Simulation summary

Crystal & Symmetry & Case & Method & Remark & Result \\
\hline
Xe & No. 194 & under an applied pressure of 4.5 GPa & HSEsol & - & electron effective mass m* 0.29 m₀ \\
Mo5Al2C3 & No. 166 & - & PET-OMat-S (machine-learned potential) & without LO-TO splitting & ω_max(Γ) 613 cm⁻¹ \\